Calculated properties

The Si_{i} defect in c-Si (charge 0, Cs but nearly C2v symmetry) was studied in r2SCAN meta-GGA (remark: the structure may be metastable in r2SCAN), where its mean Si–Si distance (defect Si to 2 neighbours, 64-site cell, 1 k-point) equals 2.342 Å and its net integrated spin magnetization equals 0 μB. the Ti(NH)Cl2* fragmentation step giving TiCl2* + NH* on a TiN(100) slab with an N/Ti mixed termination was studied in rev-vdW-DF2 (remark: this method missed its lab check; the barrier may be too low, as DFT didn't follow the whole path), where its Ea from the adsorbed reactant equals 2.61 eV. An O atom (bonded to 3 Ga at 1.81 to 1.94 Å) in amorphous InGaZnO_x (In/Ga/Zn molar ratio 1/4/1) (defect-free, quenched sample 1) was studied in r2SCAN with semicore states (remark: such values missed their lab check; a learned potential made the glass), where its NQCC C_Q for ¹⁷O equals 4.83 MHz. Within r2SCAN+rVV10, a full inhibitor layer of C6H6 (bound by C6H6 → C6H6*) on clean Ru(0001) surface (1.57 nm² cell, 2.5 molecules per nm²) (remark: this method missed its lab check on layers' densities and losses) is found to have an average reaction energy per molecule of -2.35 eV and an energy change on re-adsorption of the most loosely bound inhibitor molecule of -1.77 eV. Within RPBE ΔSCF on r2SCAN+rVV10 geometries, a surface Co atom (bonded to 9 Co, and to Mo of the adsorbate; 0.1 Å below the adsorbate-free surface's top heavy atom) beside the adsorbed product of the step MoO2Cl2 → MoOCl2* + O* on clean Co(0001) surface (coverage 1.19 per nm²) (remark: its lab check passed, but had no case like this; its calibration, in a metal, may not carry over; the product may have lower forms; about the mean of a spin-split line) is found to have a Co 2p3/2 core-level binding energy relative to EF (calibrated against one experimental peak) of 778.63 eV. the hexagonal Al5W (10-11) surface (space group P6322) (outer planes as cut: Al/Al/Al/Al at depths of 0.0/0.3/0.6/1.0 Å, number 3 by rising energy of 3 such terminations, which differ deeper down) was studied in r2SCAN+rVV10//rev-vdW-DF2 (remark: not checked against measurements), where its vacuum work function equals 4.30 eV. Within PBEsol + Boltzmann transport with a constant mean free path, hexagonal Ni12Lu2P7 (space group P-6) (r2SCAN structure) (remark: not checked against measurements) is found to have a transverse orbital magnetoresistance Δρ/ρ at Bλ = 100 T nm (averaged over three axes) of 2.5 %, a transverse orbital magnetoresistance Δρ/ρ at Bλ = 1000 T nm (averaged over three axes) of 79 %, a longitudinal orbital magnetoresistance Δρ/ρ at Bℓ = 100 T nm, averaged over three axes of 1.2 % and a longitudinal orbital magnetoresistance Δρ/ρ at Bℓ = 1000 T nm, averaged over three axes of 25 %. An O atom (bonded to 2 In and 1 Ga; 3.12 Å from the defect) at an O vacancy (charge 0; the missing O was bonded to 1 Ga and 2 Zn; nearest metals Zn at 1.4 Å, Zn at 1.6 Å, Ga at 1.6 Å, Zn at 3.5 Å and Ga at 3.6 Å) in amorphous InGaZnO4 of low density (5.24 g/cm³) was studied in r2SCAN meta-GGA (remark: such values missed their lab check; a learned potential made the glass), where its NQCC C_Q for ¹⁷O equals 4.74 MHz and its asymmetry parameter η of the electric field gradient tensor equals 0.46. Mo/N-terminated β-Mo2N(001) with adsorbed MoOCl2 was studied in detailed balance with unit sticking on RPBE//rev-vdW-DF2 (remark: the same calculation in rev-vdW-DF2 missed its lab check on binding energies; some starts fell apart, so it may be short-lived), where its log10 of the desorption rate constant in s⁻¹ at 200 °C equals -14.7, its log10 of the desorption rate constant in s⁻¹ at 300 °C equals -8.8 and its log10 of the desorption rate constant in s⁻¹ at 400 °C equals -4.7. Within DFT-LDA, BiScO3 crystallized as a defect pyrochlore (stress-free) (remark: not checked against measurements; the defect-pyrochlore cell is partly reconstructed; the defect-pyrochlore cell's phonons weren't tested) is found to have an E − E_perovskite of 621.0 meV per formula unit. Within r2SCAN meta-GGA, an O atom (bonded to 3 In and 1 Zn; 1.74 Å from the defect) at interstitial H (charge -1; as a hydroxyl; nearest metals In at 2.6 Å, In at 2.6 Å, Zn at 2.7 Å, In at 2.7 Å and In at 2.9 Å) in amorphous In-Zn-O with In:Zn = 1:1 (remark: such values missed their lab check; a learned potential made the glass; it may ionize in a larger cell; metals trap two of the electrons, and in HSE06 such forms are almost never as stable as charge +1; the sign means little, as η is near 1) is found to have a NQCC C_Q for ¹⁷O of 2.61 MHz and an asymmetry parameter η of the electric field gradient tensor of 0.93. Within r2SCAN meta-GGA, a Zn atom (bonded to 4 O at 1.93 to 2.03 Å) in amorphous InGaZnO_x (In/Ga/Zn molar ratio 5/1/6) (defect-free, quenched sample 1) (remark: such values missed their lab check; a learned potential made the glass) is found to have a ⁶⁷Zn quadrupole coupling constant (C_Q) of -14.0 MHz and an asymmetry parameter η of the electric field gradient tensor of 0.65. orthorhombic ScNiAl2 (space group Cmcm) was studied in r2SCAN + Boltzmann transport (remark: this method missed its lab check), where its electrical resistivity due to phonon scattering at 673 K, current along a equals 27.3 micro-ohm cm, its phonon-limited electrical resistivity along b at 673 K equals 49.5 micro-ohm cm, its ρph along the c axis at 673 K equals 58.0 micro-ohm cm and its average electrical resistivity over crystal directions at 673 K, phonon scattering only equals 40.5 micro-ohm cm. Within ωB97M-V//ωB97X-D3(BJ), I-atom loss on electron ionization of gaseous CFCl2I (products: CFCl2⁺ + I + 2 e⁻) is found to have a minimum energy thermochemically required for the reaction at 0 K of 9.91 eV. HI* + * → H* + I* on Cu(111), with * a surface site was studied in harmonic transition-state theory on rev-vdW-DF2 (remark: this method missed its lab check on barriers; the path may rise further; only an estimate, as no saddle converged), where its log10(kf/s⁻¹) at 200 °C equals 12.3, its log10(kf/s⁻¹) at 300 °C equals 12.3, its log10(kf/s⁻¹) at 400 °C equals 12.3, its log10(k_rev/s⁻¹) at 300 °C, per site at unit coverages equals -0.1 and its common logarithm of the reaction probability per molecule striking the surface from the gas at 300 °C equals 0.0. Within ωB97M-V//r2SCAN+rVV10, the reaction In* + 3 F* + 3 CH4(g) → In vacancy + In(CH3)3(g) + 3 HF(g) at a top In atom (originally bonded to 6 F) on (01-12) surface of InF3 (1.17 nm² cell) (remark: r2SCAN+rVV10 missed its lab check on which materials etch) is found to have a ΔE_overall per atom removed of 7.34 eV. The reaction O-H* + MoO2(acac)2 → O-MoO2(acac)* + Hacac (MoO2(acac)2 = bis(acetylacetonato)dioxomolybdenum) on amorphous MoO3 with 4.1 OH per nm² (a model of molybdenum's native oxide) (1.46 nm² cell) was studied in r2SCAN+rVV10 (remark: this method missed its lab check on barriers; from a constrained structure, not a true saddle; one patch of a glass that a learned potential made), where its energy barrier with respect to the adsorbed state equals 1.86 eV and its ETS relative to the separated reactants equals 0.11 eV. Within ωB97M-V//PBE0-D3(BJ), the gas-phase reaction SiCl3N(C(CH3)(NCH3))(CH3) → CH3NC(CH3)NCH2 + SiHCl3 (remark: not checked against measurements) is found to have an enthalpy of reaction at 298 K of 213.5 kJ/mol. Within RPBE//rev-vdW-DF2, SiH2* → SiH* + H* on Co/Si-terminated CoSi(100) (remark: not checked against measurements) is found to have a ΔE_rxn (species adsorbed separately) of 0.24 eV. Within rev-vdW-DF2//r2SCAN+rVV10, trichloro(cyclopentadienyl)hafnium adsorbed on amorphous TiO2 with 4.1 OH per nm² (1.46 nm² cell) (remark: not checked against measurements; one patch of a glass that a learned potential made) is found to have a non-dissociative adsorption energy (negative if bound) of -1.45 eV. a lone gold (Au) atom on free-standing monolayer h-BN with a six-atom vacancy (one ring) singly H-terminated at each of 6 rim atoms was studied in RPBE on r2SCAN+rVV10 geometries (remark: not checked against measurements), where its cross-layer diffusion barrier starting at the landing site equals 0.75 eV. the gas-phase reaction PPhCl2 → PCl2 + Ph was studied in a collision-limit estimate on CCSD(T)//PBE0-D3(BJ) (remark: not checked against measurements), where its upper bound on log10(k∞/s⁻¹) at 200 °C equals -17.4, its upper bound on log10(k∞/s⁻¹) at 300 °C equals -11.0 and its upper bound on log10(k∞/s⁻¹) at 400 °C equals -6.5. Within r2SCAN-D4/SMD//B3LYP-D4, the aqueous cleavage of the Si-N bond of Si(NH2)-NH at a corner of the cage Si4(NH)6, whose other corners bear H (a cluster model of silicon nitride) by acid hydrolysis with H3O⁺ (3 further explicit waters, etchant at 1 mol/L, associative path) (remark: this method missed its lab check; the change with temperature is unreliable; ωB97M-V's Si-N barriers are far below those from measured etch rates) is found to have a log10(k_Eyring/s⁻¹) per bond at 80 °C with 1 mol/L etchant of 10.3 and a log10(k_Eyring/s⁻¹) per bond at 160 °C with 1 mol/L etchant of 10.3. polar orthorhombic Hf0.5Zr0.5O2 with Ce substituting for 6.25% of the cations (clamped to the polar phase's (001) plane at -2% biaxial strain, in its own lowest orientation, one quasi-random Hf15Zr15Ce2O64 cell) was studied in r2SCAN meta-GGA (remark: not checked against measurements), where its energy above the polar Pca2_1 film equals -22.7 meV per formula unit. An In atom (bonded to 5 O; 2.49 Å from the defect) at interstitial H (charge -1; as H on metal; nearest metals Ga at 1.8 Å, In at 2.0 Å, Zn at 2.4 Å, In at 2.5 Å and Ga at 2.8 Å) in amorphous InGaZnO_x (In/Ga/Zn molar ratio 3/2/1) was studied in HSE06 on r2SCAN geometries (remark: such values missed their lab check, which had only other elements; a learned potential made the glass; usually not the lowest form at this charge; includes a lasting rearrangement of the glass), where its QCC C_Q for In-115 equals 152 MHz. Within r2SCAN+rVV10, the reaction Si-O + NH3 → Si-NH2 + H-O of one molecule with one Si-O bond in glassy MgSiO3 (at one 1.65 Å bond picked for a low transition state, with the attacked Si bonded to 4 O, and the leaving O to 1 Si and 2 Mg at angles of 93° and 113° to the bond) (remark: a learned potential made the glass; other bonds change too) is found to have a ZPE correction to the energy of the reactant complex (relative to the isolated molecule and pristine glass) of 0.13 eV and a ZPE correction to the reaction energy (from the gas-phase molecule and pristine glass) of 0.10 eV. Within r2SCAN+rVV10, AlN(10-10), with one NH2 on each top Al and one H on each top N, after replacing 4.3 NH2 per nm² by F (0.93 nm² cell) is found to have a number of broken back bonds per cell of 0.0. Within r2SCAN+rVV10, a free-standing (011) film of 12 cation layers cut from antipolar orthorhombic (Pbca) ZrO2 (indexed on a 10.1 × 5.3 × 5.1 Å cell, bare) (remark: not checked against measurements) is found to have a mean d(M–O_2c) at the surface of 2.02 Å, an average Bader charge of 2-fold coordinated surface O of -1.27 e, a mean d(M–O_3c) at the surface of 2.15 Å and an average Bader charge of 3-fold coordinated surface O of -1.33 e. gaseous MoH2(EtCp)2 (10 Pa in 100 Pa of N2) was studied in unimolecular rate theory on r2SCAN-D4//PBE0-D3(BJ) (remark: the same calculation in ωB97M-V missed its lab check on main-group rates; the fastest channel needs a change of spin, so may be far slower), where its decadic logarithm of the maximum total rate coefficient for single-step unimolecular decomposition in s⁻¹ at 100 °C equals 1.9, its decadic logarithm of the maximum total rate coefficient for single-step unimolecular decomposition in s⁻¹ at 200 °C equals 5.2, its decadic logarithm of the maximum total rate coefficient for single-step unimolecular decomposition in s⁻¹ at 300 °C equals 6.6 and its decadic logarithm of the maximum total rate coefficient for single-step unimolecular decomposition in s⁻¹ at 400 °C equals 6.8. Within ωB97M-V//ωB97X-D3(BJ), the ionizing electron–ZnCl(OCH2CF3) collision in the gas phase that yields the ZnCl cation, a neutral OCH2CF3 fragment and 2 free electrons (remark: not checked against measurements) is found to have a minimum energy thermochemically required for the reaction at 0 K of 12.59 eV. Within ωB97M-V//r2SCAN+rVV10, a single O atom on GaN(0001) whose outermost Ga atoms carry OH (75%) and H2O (25%) (coverage 0.95 per nm²) (remark: not checked against measurements; the slab has an unscreened polarization field; the surface is metastable, as it has a lower form; a bond of the surface opens) is found to have an energy of adsorption, negative when adsorption is favorable of -1.83 eV and an adsorption energy per half O2 molecule consumed, free O2 as reference of 0.84 eV. Within scalar-relativistic r2SCAN, a neutral Na atom interacting with a neutral Al atom in vacuum (lowest electronic state found, spin-unrestricted) is found to have a ⟨S²⟩ value at R = 2.4 Å of 2.01 and a ⟨S²⟩ value at R = 2.6 Å of 2.01.